Computed values

orthorhombic HfWSi in Pnma, No. 62 / DFT-r2SCAN / theoretical band gap Eg: 0.00 eV
elpasolite Cs2NaLaI6 / HSEsol / theoretical band gap Eg: 4.19 eV